DFT results

Calculations on the YAlGeTe (0001) surface in P-3m1 with r2SCAN+rVV10 yield an E$_{surf}$ of 0.16 J m-2. Calculations on BaAgAl$_{4}$Si$_{2}$ in R-3m with r2SCAN yield a net magnetic moment μ of 0.00 μ_B/atom.